Calculated properties

formula & symmetry & system & functional & remark & result \\
\hline
infinite-layer CaCuO$_{2}$ & - & Hf incorporated on the Ca sublattice, 1 in 8 & DFT (PBEsol) & doubtful & substitution energy -1.8 eV \\
rhombohedral CoAg$_{2}$Cu & R3m & (11-20) face, 8.1 Å film & PET-OMat-S (machine-learned potential) & - & surface energy 0.9 J/m2 \\
Hf3B2Bi & P63/mmc & neutral Hf vacancy (6-fold site), 36-atom cell, from the pure elements & DFT (PBEsol) & - & formation energy 8.4 eV \\
tetragonal Ir$_{2}$Rh & I4$_{1}$/amd & (001) face, 22.9 Å film & TASK & - & work function 5.0 eV \\